{"compound": "MgSb2F8", "space_group": "C2/m", "system": "sheet, 1 layer", "method": "N12-SX", "E_vac − E_CBM [eV]": 1.10}
{"compound": "NiCaO₃", "space_group": "R-3c", "system": "(11-20)-oriented surface, 10.6 Å slab", "method": "r2SCAN+rVV10", "E_vac − E_CBM [eV]": 6.48}
{"compound": "SnPb₃Se₃Te", "space_group": "P4mm", "system": "(1 1 0)-oriented surface, 6.3 Å slab", "method": "HSE06", "E_vac − E_CBM [eV]": 2.96}
{"compound": "GaIn₃Se₃S", "space_group": "Pm", "system": "nanosheet, 2L", "method": "rVV10", "remark": "doubtful", "E_vac − E_CBM [eV]": 4.89}